compound  symmetry  case  functional  result
MoPt4  No. 139  Ag_Pt defect (next to 12 Pt), 2.78% Ag substitution  PBEsol  density of states within about 0.4 eV of the Fermi energy 0.967 states/eV per atom
KTlAu2Te2  P-3m1  -  r2SCAN  cell parameter a 4.704 angstrom; unit-cell parameter c 9.658 angstrom